Calculated properties

As4S3Te3, 2D form, biaxial strain ε_∥ = +3% / HSE06@PBE / computed minimum direct band gap 1.393 eV